First-principles data

- tetragonal La₂Pt₄Ga₃As in P4̄m2: DFT-r2SCAN interband imaginary permittivity ε″ at 3 eV 7.6, interband imaginary permittivity ε″ at 5 eV 8.4
- orthorhombic Nb₁₄PtSn in Cmmm: DFT-r2SCAN EFG tensor eigenvalue V_zz for Sn -2.25 ×10²¹ V/m², EFG asymmetry (Sn) 0.78
- triclinic Cr₃Sb(PO₄)₆ in P1: r2SCAN+U shear modulus 47.3 GPa, tensile modulus 114 GPa, lateral contraction ratio ν 0.21, crystal density 3.33 g/cm³, bulk modulus 65.7 GPa, A_U 0.46
- orthorhombic K₃TlF₄ in Amm2: r2SCAN shifted to the HSE06 gap + SOC optical absorption edge at 1 μm⁻¹ (direct transitions only) 4.29 eV, calculated E_onset − E_g 0.04 eV, optical absorption edge at 10 μm⁻¹ (direct transitions only) 4.86 eV, α at 589 nm (direct transitions only) 0.00 per μm, photovoltaic efficiency limit of a 0.5 μm film from direct optical transitions 0.0 %
- cubic TlCu₆O₈I in Fm3̄m: DFT-r2SCAN total magnetic moment per atom 0.2 μB/atom
- monoclinic Ca₂ThPuN₄ in P2/m: r2SCAN shifted to the HSE06 gap refractive index n at 4° from [100] (λ = 589 nm) 2.80, principal refractive index at 589 nm (axis nearly normal to the ab plane) 3.56, b-axis refractive index at 589 nm 4.23
- orthorhombic La₃Y₂Au₃ in Immm: DFT-r2SCAN number of 5d electrons per lanthanum atom in filled states 2.2, centroid of the occupied La 5d PDOS (E_F = 0) -2.07 eV, number of 4f electrons per lanthanum atom in filled states 0.2, centroid of the occupied La 4f PDOS (E_F = 0) -1.84 eV, number of 4d electrons per yttrium atom in filled states 2.1, centroid of the occupied Y 4d PDOS (E_F = 0) -1.14 eV
- monoclinic Au₃F₈ in P2₁/c: DFT-HSE06 calculated bandgap energy 2.7 eV